Computed values

Formula & Space group & Functional & Remark & Enthalpy of formation [eV/atom] \\
\hline
SrCaZnN2 & Cmcm & PW91 & doubtful: it includes the strain energy of another functional's geometry & -0.63 \\
Sc5AlN6 & C2/m & DFT-r2SCAN & - & -2.01 \\